PET-OMAD-S (machine-learned potential) run on In2AlGaSb4 [P3m1, trigonal] finished: E_f = -0.1 eV atom⁻¹
GGA-PBEsol run on ordered InTe0.5S0.5 [Ima2, orthorhombic] finished: E_f = -0.3 eV atom⁻¹
GGA-PBEsol run on EuPb3 [Pm-3m, cubic] (remark: not the ground state) finished: E_f = -0.5 eV atom⁻¹ [lab value: formation enthalpy -41.94 kcal/mol, or -0.4547 eV/atom (AuCu3 type, 298 K, DTA)]
GGA-PBEsol run on NbMoCN [P3m1, trigonal] finished: E_f = -0.6 eV atom⁻¹
DFT-LDA run on TlGaO2 [P4mm] (remark: doubtful: it includes the strain energy of another functional's geometry) finished: E_f = -1.2 eV atom⁻¹
GGA-PBEsol run on CuZnSTe [R3m, rhombohedral] finished: E_f = -0.3 eV atom⁻¹
GGA-PBE run on CsAgF2 [P4/mmm] finished: E_f = -1.6 eV atom⁻¹
optB88-vdW run on YCrGe3 [P6_3/mmc, hexagonal], FM state (remark: doubtful: it includes the strain energy of another functional's geometry) finished: E_f = -0.3 eV atom⁻¹